TPSS gives CoNiRuSi6 in Imm2 an average DOS within approximately ±0.4 eV of the Fermi level of 0.344 states/eV per atom.